DFT results

crystal	space group	system	functional	remark	295 K resistivity of a 5 nm-thick film [micro-ohm cm]	295 K resistivity of a 10 nm-thick film [micro-ohm cm]	295 K resistivity of a 20 nm-thick film [micro-ohm cm]
Ru2Si	Pnma	(100) top surface, current along [010], single crystal with fully diffuse surfaces	r2SCAN + a Boltzmann size-effect model	not checked against measurements; its bulk resistivity comes from a calculation that missed its lab check	31.8	28.8	27.3